Calculated properties

crystal, symmetry, case, functional, remark, result
MoH2 on Si-terminated hexagonal MoSi2(10-11), -, -, rev-vdW-DF2, the surface itself rearranges; an adsorbed atom has sunk below the surface, net Bader charge on the adsorbate -0.42 e; work function change on adsorption (one adsorbate per 1.07 nm²) -0.15 eV; highest harmonic wavenumber of the adsorbate 1552 cm-1
amorphous InGaZnO4 cooled from the melt at 3 K/ps, -, "O atom (bonded to 2 In, 1 Ga and 1 Zn; 3.27 Å from the defect) at an O vacancy holding one H (charge +1; as H on metal; the missing O was bonded to 1 In, 1 Ga and 1 Zn; nearest metals In at 1.7 Å, Ga at 2.1 Å, Zn at 2.2 Å, Zn at 2.8 Å and Ga at 3.0 Å)", HSE06 on r2SCAN geometries, such values missed their lab check; a learned potential made the glass, quadrupole coupling C_Q of ¹⁷O -3.34 MHz
zinc-blende SiGe, F-43m, "P migration by the interstitial mechanism, an ordered alloy, path: the lowest for long-range travel, charge +1", DFT (r2SCAN), a rival form or path lies close; not checked against measurements, migration volume (positive if pressure raises the barrier) -3.5 Å³; slope of the migration barrier with tensile biaxial strain in the (001) plane (minimum over orientations) -14 meV/%; slope of the migration barrier with tensile biaxial strain in the (001) plane (maximum over orientations) 76 meV/%; slope of the migration barrier with tensile strain under uniaxial stress along [110] (minimum over orientations) -73 meV/%; slope of the migration barrier with tensile strain under uniaxial stress along [110] (maximum over orientations) 94 meV/%
L21 Ni2TaAl, -, -, RPBE, not checked against measurements; the lattice has imaginary phonons at 295 K in one or more functionals, ballistic conductance per area (across the (001) plane) 0.572 ×10¹⁵ S/m²; ballistic conductance per area (across the (110) plane) 0.606 ×10¹⁵ S/m²; ballistic conductance per area (across the (111) plane) 0.636 ×10¹⁵ S/m²; ballistic conductance per area (mean over all planes) 0.609 ×10¹⁵ S/m²
the reaction TiCl4* + AlCl3* → AlCl4* + TiCl3* on Al-terminated Al3Ti(110), -, -, harmonic transition-state theory on r2SCAN+rVV10//rev-vdW-DF2, "the same calculation in rev-vdW-DF2 missed its lab check on barriers; the program warned about an electronic state; close to its periodic image, so may depend on the cell's size; only an estimate, as no saddle converged", "log10 of the forward rate constant in s⁻¹ (200 °C, per site at unit coverages) 0.4; log10 of the forward rate constant in s⁻¹ (300 °C, per site at unit coverages) 2.7; log10 of the forward rate constant in s⁻¹ (400 °C, per site at unit coverages) 4.2"
wurtzite GaN, P63mc, "Si on N's site, charge 0, spin 1/2, about C1 symmetry, nucleus: Ga with 3 N at 1.93 to 1.96 Å and 1 Si at 2.23 Å, 2.23 Å from the atom with the most spin", hybrid DFT (HSE06), the isotropic part lacks core polarization, principal ⁶⁹Ga hyperfine value (smallest in size) 19.6 MHz; principal ⁶⁹Ga hyperfine value (middle in size) 20.2 MHz; principal ⁶⁹Ga hyperfine value (largest in size) 67.7 MHz
amorphous In-Ga-Zn oxide (In:Ga:Zn = 4:2:3), -, "Zn atom (bonded to 4 O; to 5 O without the defect; 2.25 Å from the defect) at an O vacancy holding one H (charge +1; as H on metal; the missing O was bonded to 2 In and 2 Zn; nearest metals In at 2.0 Å, Zn at 2.2 Å, In at 2.3 Å, Zn at 2.6 Å and In at 3.4 Å)", HSE06 on r2SCAN geometries, "such values missed their lab check; a learned potential made the glass; the sign means little, as η is near 1", quadrupole coupling C_Q of ⁶⁷Zn -12.5 MHz
"amorphous multicomponent oxide with In, Ga and Zn cations in a mole ratio of 1:2:1", -, "H atom (neighbours Ga at 1.71 Å (which has 3 O); nearest O at 2.25 and 2.35 Å) with the most spin in its sphere at interstitial H (charge 0; as H on metal; nearest metals Ga at 1.7 Å, Ga at 2.7 Å, In at 2.9 Å, Ga at 3.0 Å and Ga at 3.1 Å)", HSE06 on r2SCAN geometries, a learned potential made the glass; this form is never the stable one in HSE06, isotropic ¹H hyperfine coupling 986 MHz; principal ¹H hyperfine value (smallest in size) 977 MHz; principal ¹H hyperfine value (middle in size) 984 MHz; principal ¹H hyperfine value (largest in size) 998 MHz
an O vacancy near the interface of amorphous SiO2 on amorphous InGaZnO4 (model 2), -, "5.4 Å into the amorphous SiO2 from interface 1, total charge 0, reaction: Si-Si + H2O → Si-OH + H-Si", r2SCAN+rVV10, one path at one site in one model; may include a change elsewhere in the stack; not checked against measurements, energy of the initial state relative to the neutral site alone and H2O in the gas -0.78 eV; energy of the transition state relative to the neutral site alone and H2O in the gas 1.66 eV; energy of the final state relative to the neutral site alone and H2O in the gas -0.80 eV
am-SiO2 with a surface OH concentration of 4.1 per nm², -, "C atom (in CF2; bonded to 2 F, and to O and Si of the surface) of reacted CF2 (inserted into a surface Si-O bond), coverage = 0.69/nm2", PBEsol ΔSCF on r2SCAN+rVV10 geometries, "not checked against measurements; one small patch, and a learned potential made the glass; the surface is metastable, as it has a lower form; other products may be lower", core-level C 1s binding-energy shift (relative to C bonded to 2 F in gaseous CF2) -2.11 eV
aqueous-phase Si–O bond scission in the SiO2 cluster model Si(OSiH3)3-OH by HF in the presence of acetic acid, -, "associative reaction path, 1 M etchant as a preformed complex, 3 added explicit waters", ωB97M-V/C-PCM//B3LYP-D4, this method missed its lab check, "Gibbs energy barrier at 25 °C (largest rise from the reactants or any minimum reached first) 62.5 kJ/mol; log10 of the Eyring rate per bond in s⁻¹ (25 °C, 1 mol/L of preassociated etchant) 1.8"
silicon (Si), -, "C interstitial defect, charge -1, spin 1/2, about Cs symmetry, nucleus: Si with 1 C at 1.76 Å and 2 Si at 2.28 Å, with the most spin", r2SCAN on HSE06 geometries, -, net spin on the atom (in its Voronoi cell) 0.375 electrons
gas-phase dissociative electron attachment e⁻ + CH2=CMeCOOMe → CH3C(CH2)CO + OCH3⁻, -, parent molecule: methyl methacrylate, CCSD(T)//ωB97X-D3(BJ), not checked against measurements, thermochemical threshold energy at 0 K 2.69 eV
am-HfO2 with a surface OH concentration of 6.7 per nm², -, "O atom (bonded to N) of intact adsorbed N2O, coverage = 0.84/nm2", r2SCAN ΔSCF on r2SCAN+rVV10 geometries, "not checked against measurements; one small patch, and a learned potential made the glass", initial-state part of the O 1s shift (relative to O bonded to N in gaseous N2O) 0.28 eV
reaction Cu(acac)2* + H* → Cu(acac)* + Hacac* on Al-terminated θ-CuAl2(001), -, "Hacac: acetylacetone (enol), acac: acetylacetonate", r2SCAN+rVV10//rev-vdW-DF2, "the same calculation in rev-vdW-DF2 missed its lab check; a bond is so stretched that an adsorbate may be little more than its pieces; the barrier may be far too high, as the path may not begin at the reactant's lowest pose", activation barrier from the separately adsorbed reactants 2.00 eV
glassy Hf2Si2O5N2, -, "reaction Hf-O + H2O → Hf-OH + H-O of one molecule with one Hf-O bond, at one 1.96 Å bond picked for a low product, with the attacked Hf bonded to 6 O, and the leaving O to 2 Hf at an angle of 147° to the bond, before the molecule comes", r2SCAN+rVV10, a learned potential made the glass, Bader charge of the attacked Hf 2.64 e; Bader charge of the leaving O -1.21 e
"ZrO2:Sc (Pca2₁, 6.25% cation-site substitution, 1.56% of O sites vacant for charge balance)", -, "(111) film, -1% epitaxial strain, one Zr30Sc2O63 SQS supercell", DFT-LDA, not checked against measurements, mean static permittivity (at fixed strain) 23.9; static permittivity normal to the film (at fixed strain) 24.0; mean optical permittivity 5.44; static permittivity along the long axis a (at fixed strain) 20.4; static permittivity along b (at fixed strain) 25.1; static permittivity along the polar axis c (at fixed strain) 26.0
Ti(N(CH3)2)2(HCl)(NH)Cl adsorbed on N/Ti-terminated TiN(100), -, -, rev-vdW-DF2, -, longest Ti-Cl bond length within the adsorbate 2.85 Å; Cl-H bond length within the adsorbate 1.33 Å
Ir(CH2CHCH2)(CH2CHCH) on Ir(211), -, -, rev-vdW-DF2, -, shortest bond from adsorbate Ir to surface Ir 2.62 Å; shortest bond from adsorbate C to surface Ir 2.08 Å; longest Ir-C bond length within the adsorbate 2.20 Å; longest C-C bond length within the adsorbate 1.49 Å
"O-covered Mo(110) (0.50 ML, threefold sites, 2×1)", -, "Ru atom (bonded to 7 C) of intact adsorbed tricarbonyl(2,3-dimethylbutadiene)ruthenium, coverage = 0.89/nm2", r2SCAN+rVV10, "at best metastable, as a reacted form is lower", shortest bond length Ru-C 1.86 Å; longest bond length Ru-C 2.32 Å; height above the adsorbate-free surface's top heavy atom 1.7 Å
Ru(PhEt) adsorbed on Ru(10-11), -, PhEt: ethylbenzene, optB88-vdW//rev-vdW-DF2, the same calculation in rev-vdW-DF2 missed its lab check, "formation energy (against Ru(s), CH4(g) and H2(g)) 5.83 eV"
splitting of molecularly adsorbed N2 into 2 N adatoms on Co/Si-terminated CoSi(100), -, -, harmonic transition-state theory on rev-vdW-DF2, this method missed its lab check on barriers, "log10 of the forward rate constant in s⁻¹ (200 °C) -15.5; log10 of the forward rate constant in s⁻¹ (300 °C) -10.8; log10 of the forward rate constant in s⁻¹ (400 °C) -7.4; log10 of the backward rate constant in s⁻¹ (300 °C, per site at unit coverages) -2.2; log10 of the reaction probability per collision from the gas (300 °C) -17.9"
C11b Zr2Cu, -, structure optimized with r2SCAN, PBEsol + Boltzmann transport with a constant mean free path, the same calculation in r2SCAN missed its lab check; the lattice has imaginary phonons at 295 K in one or more functionals; the mean Hall coefficient's sign depends on the scattering that is assumed, ordinary weak-field Hall coefficient at 295 K (negative if electron-like) (field along a) -3.78 ×10⁻¹⁰ m³/C; ordinary weak-field Hall coefficient at 295 K (negative if electron-like) (field along c) -3.08 ×10⁻¹⁰ m³/C; ordinary weak-field Hall coefficient at 295 K (negative if electron-like) (averaged over directions) -3.55 ×10⁻¹⁰ m³/C
W(110) surface covered by half a monolayer of oxygen on triply coordinated sites in a (2×1) pattern, -, "reaction HfCp(NMe2)3 → C11H22HfN3* + H* (by C-H scission, on the surface's metal atoms; HfCp(NMe2)3 = (cyclopentadienyl)tris(dimethylamido)hafnium), supercell area of 1.13 nm²", r2SCAN+rVV10, crowded by its periodic images, Bader charge of the reacting W atom at the transition state 0.51 e; Bader charge of the reacting C atom at the transition state 0.16 e; Bader charge of the reacting H atom at the transition state -0.19 e
amorphous InZnO_x (In/Zn = 1/1), -, "Zn atom (neighbours O at 1.94, 1.97 and 2.11 Å; H at 1.77 and 1.79 Å; nearest metal In at 2.87 Å; 1.77 Å from the defect) at an O vacancy holding two H (charge 0; as two H on metals; the missing O was bonded to 3 In and 1 Zn; nearest metals Zn at 1.9 Å, In at 2.1 Å, In at 2.2 Å, In at 2.7 Å and Zn at 3.2 Å)", LAK on r2SCAN geometries, such values missed their lab check; a learned potential made the glass, quadrupole coupling C_Q of ⁶⁷Zn 24.0 MHz; field-gradient asymmetry η 0.26
aqueous reaction H2O + H16Si10 (SMILES [SiH2]1[SiH]2[SiH2][SiH]3[SiH2][SiH]1[SiH2][SiH]([SiH2]2)[SiH2]3) → H16OSi10 (SMILES O[SiH]1[SiH]2[SiH2][SiH]3[SiH2][SiH]([SiH2]2)[SiH2][SiH]1[SiH2]3) + H2, -, "undissociated species, c = 1 mol/L, pure H2O as implicit solvent only", DLPNO-CCSD(T)/CBS//B3LYP-D4 plus ωB97M-V/SMD solvation, checked against only a few measurements, Gibbs energy of reaction at 25 °C -41.1 kJ/mol
amorphous Si3N4 surface with 4.3 NH2 nm⁻² and 4.3 NH nm⁻², -, "reaction N-H* + Mo(NMe2)4 → N-Mo(NMe2)3* + HNMe2 (Mo(NMe2)4 = tetrakis(dimethylamido)molybdenum), cell footprint 1.16 nm², gas pressure set to 10 Pa", transition-state theory on r2SCAN+rVV10, this method missed its lab check on sticking probabilities; a structure isn't fully relaxed; its edge-sharing tetrahedra may be unusually reactive; one patch of a glass that a learned potential made; the slab has a lower form, log10 of the reverse rate constant in s⁻¹ (250 °C) 12.2
isolated neutral Ru–Ru diatomic system, -, "head-on approach along the lowest potential curve found, at the stated c.m. energy", scalar-relativistic PBE0, not checked against measurements, distance of closest approach (at 1000 eV) 0.686 Å; distance of closest approach (at 3000 eV) 0.4874 Å
S substituting for Si at the coincidence interface of tetragonal MoSi2(110) with Si-terminated 3C-SiC(111), -, "1 solute per 0.71 nm², 4:9 surface unit cell match, twist angle 0.1°, SiC strain -2% and -2.3%", DFT (r2SCAN), "not checked against measurements; an idealized interface, with no sites tried inside the SiC", free-surface segregation energy from a substitutional site in bulk MoSi2 (negative if bound) (solute on the MoSi2 fracture surface) -2.59 eV
t-Hf0.5Zr0.5O2:Ba (P42/nmc) with 6.25% Ba on the cation sublattice and 3.12% charge-compensating V_O on the O sublattice, -, "-2% biaxial strain relative to the polar phase's (111) plane, lowest-energy orientation for this phase, one Hf15Zr15Ba2O62 SQS cell", DFT-LDA, "not checked against measurements; the tetragonal cell is distorted, and is tetragonal only on average", mean optical permittivity 5.24
amorphous In-Ga-Zn oxide (In:Ga:Zn = 10:1:1), -, "O atom (neighbours Zn at 1.99 Å (which has 4 O), Zn at 2.07 Å (5 O), In at 2.13 Å (4 O), In at 2.16 Å (4 O); 2.43 Å from the defect) at an O vacancy (charge 0; the missing O was bonded to 4 In; nearest metals In at 2.0 Å, In at 2.0 Å, In at 2.5 Å, In at 3.0 Å and Zn at 3.4 Å)", HSE06 ΔSCF on r2SCAN geometries, not checked against measurements; a learned potential made the glass; it may ionize in a larger cell, core-level O 1s binding-energy shift (relative to its element's mean in the defect-free film) 0.23 eV
"heavily tellurium-doped silicon (Fd-3m, 3.12% of sites substituted, 1.5×10²¹ cm⁻³)", -, "neutral dopants in a periodic supercell, undoped r2SCAN lattice parameters, without SOC", TASK on r2SCAN geometries, "not checked against measurements; the mass is rough, as the band is strongly mixed", "band velocity relative to the undoped band's (corrected for the array's band folding, at the Fermi surface) 0.97"